Simulation summary

formula	symmetry	system	method	remark	VBM depth below vacuum [eV]
Sr3CaS4	P4/mmm	(110) surface, 14.7 Å film	GGA-PBEsol	-	4.61
MgZn2O3 (010)	Cc, no. 9	film thickness 4.8 Å	BEEF-vdW	-	5.68
GaAlAsSb (11-20)	R3m, no. 160	film thickness 10.4 Å	HSE03	-	5.15
Bi2S2Se	-	neutral Bi-on-S antisite in a sheet, 35-atom cell	HISS	doubtful	6.66